Crystal & Space group & Case & Method & DOS near E$_F$ (about ±0.2 eV) [states/eV per atom] \\
\hline
orthorhombic SnTi$_3$ & - & (001) face, 4.7-Å-thick slab & DFT (PBEsol) & 1.919 \\
RhAl3 & P-6m2 & (11-20) surface, 4.4 Å film & DFT (PBEsol) & 0.562 \\